Calculated properties

formula & symmetry & system & functional & remark & result \\
\hline
amorphous In-Ga-Zn oxide (In:Ga:Zn = 1:3:2) & - & O atom (bonded to 1 In, 1 Ga and 1 Zn; 1.65 Å from the defect) at interstitial H (charge +1; as a hydroxyl; nearest metals Ga at 2.4 Å, In at 2.7 Å, In at 2.7 Å, Ga at 3.0 Å and Zn at 3.3 Å) & HSE06 on r2SCAN geometries & such values missed their lab check; a learned potential made the glass & ¹⁷O quadrupolar coupling constant C_Q -3.27 MHz \\
Hf(OMe)4 adsorbed on amorphous SiO2 with 4.1 F per nm² & - & adsorbed without dissociation, 0.69/nm² & r2SCAN+rVV10 & one small patch, and a learned potential made the glass; the surface is metastable, as it has a lower form; at best metastable, as a reacted form is lower in r2SCAN+rVV10 & adsorbate charge state from Bader charge analysis (net charge, electron gain negative) 0.01 e; change in vacuum level on adsorption -1.03 eV \\
HF adsorption on Si(100)-2×1 with a single Br on each atom of every dimer & - & adsorbed without dissociation, 0.85/nm² & RPBE-D3//r2SCAN+rVV10 & not checked against measurements & binding energy to the surface (negative if bound) -0.01 eV \\
Langmuir–Hinshelwood reaction of Ta(NH2)Cl* with H* yielding Ta(NH2)* and HCl* on N-terminated epsilon-TaN(10-11) & - & - & optB88-vdW//rev-vdW-DF2 & the same calculation in rev-vdW-DF2 missed its lab check; freeing the products takes more than this barrier; only an estimate, as no saddle converged; a reactant or product has no intact minimum & energy barrier measured from the isolated adsorbed reactants 3.02 eV \\
HF adsorption on Ge(100)-2×1 with a single Cl on each atom of every dimer & - & adsorbed without dissociation, 0.78/nm² & r2SCAN+rVV10 & - & E_def,surf 0.03 eV; E(adsorbate in adsorbed geometry) − E(relaxed free adsorbate) 0.02 eV; interaction energy between the distorted adsorbate and distorted surface -0.50 eV; non-local dispersion part of the adsorption energy -0.12 eV; ΔZPVE upon adsorption 0.05 eV; largest harmonic wavenumber of the adsorbed species 3625 cm⁻¹ \\
free pair of neutral silicon and gold atoms & - & lowest-lying state found, rV(r)/(Z_1Z_2) in atomic units & scalar-relativistic r2SCAN & not checked against measurements & screening function χ at an internuclear separation of 1.2 Å 0.00365; screening function χ at an internuclear separation of 1.3 Å 0.00241; screening function χ at an internuclear separation of 1.4 Å 0.00153; screening function χ at an internuclear separation of 1.5 Å 0.000901; screening function χ at an internuclear separation of 1.6 Å 0.000449; screening function χ at an internuclear separation of 1.8 Å -0.000103 \\
bixbyite indium oxide & Ia-3 & oxygen-site sulfur (S_O) & r2SCAN with HSE06 band edges & - & zero-phonon transition energy for electron capture by the q = +1 defect 1.44 eV; relaxation energy for electron capture in charge state +1 1.04 eV; average phonon energy for electron capture in charge state +1 48 meV; lower bound on the Huang–Rhys factor S for electron capture in charge state +1 21.6; classical activation energy for non-radiative electron capture by a centre of charge +1 0.04 eV \\
2H-aluminum nitride & - & nitrogen-site boron (B_N), q = -2, w/o free-carrier scattering, directional avg. & r2SCAN + T-matrix and Boltzmann transport & this method missed its lab check on dopants that give free carriers; the defect's scattering is probably a little low; the change in the bonds probably reaches beyond the atoms calculated & defect density required to reduce the lattice thermal conductivity by 10% at 300 K 8.6e+18 cm^-3; defect density required to reduce the lattice thermal conductivity by 50% at 300 K 1.3e+20 cm^-3 \\
a free-standing (-111) film of 2 cation layers cut from monoclinic (P21/c) ZrO2 & - & in-plane lattice relaxed, with areas as cut, bare & HSE06 on r2SCAN+rVV10 geometries & not checked against measurements; the k-mesh can miss a band edge & energy from the valence band maximum to the vacuum level (average of both surfaces) 7.93 eV; E_ea averaged over the two sides 2.34 eV; computed band gap (counting any surface states) 5.59 eV \\
InGaZnO4 & P2/m & Hf on In's site next to a vacancy of O, with its cations ordered, on the In site with 6 O neighbours at a mean 2.19 Å and the O site with 1 Ga + 3 In neighbours at a mean 2.15 Å, net spin 0 μB at charge +3 and 1 μB at charge +2 & DD-r2SCAN & one charge is never the lowest (negative U); the pair isn't bound at some charges & (3+/2+) triple donor level above the valence band 3.31 eV; (3+/2+) triple donor level below the conduction band 0.77 eV \\
c-Ge (Fd-3m) at a substitutional C doping level of 6.8×10²⁰ cm⁻³ (atomic fraction 1.56%) & - & periodically doped with neutral impurities, r2SCAN cell parameters from before doping, excluding SOC, CB edge read at the L point & LAK on r2SCAN geometries & not checked against measurements & ratio of doped to pristine conduction band velocity where E_F would lie with one electron per dopant, corrected for the array's zone folding 0.87; spectral weight retained by the unfolded CB at the energy that one electron per dopant would fill it to 77 %; contribution of carbon orbitals to the conduction band at the hypothetical Fermi surface for one electron per dopant 5.2 %; percentage contribution of the replaced atom to the undoped conduction band, at the level it would fill to if each dopant gave one electron 1.6 % \\
polar orthorhombic (Pca21) HfO2 with Zr on 75% of the cation sites & - & at zero stress, one Zr24Hf8O64 SQS realization, spatially uniform switching, roles of polar and spacer layers exchanged & r2SCAN & not checked against measurements; another path to the same state is lower & ferroelectric switching barrier 74.3 meV per formula unit \\